sulvanite Cu3NbS4 [P-43m] was studied in r2SCAN meta-GGA, where its electron effective mass for density of states calculations equals 2.73 m_e, its electron effective mass in the lightest direction equals 1.28 m_e, its maximum directional electron effective mass equals 1.28 m_e, its CB to CB+1 separation ΔE at the CBM k-point equals 0.71 eV, its m*_DOS,h equals 2.26 m_e and its m_h* along the lightest direction equals 0.98 m_e. Cd₂SrSbP [P2₁/m] was studied in r²SCAN+rVV10, where its electron effective mass for density of states calculations equals 0.50 m_e, its electron effective mass in the lightest direction equals 0.15 m_e, its maximum directional electron effective mass equals 3.14 m_e, its CB to CB+1 separation ΔE at the CBM k-point equals 0.48 eV, its m*_DOS,h equals 0.32 m_e and its m_h* along the lightest direction equals 0.09 m_e.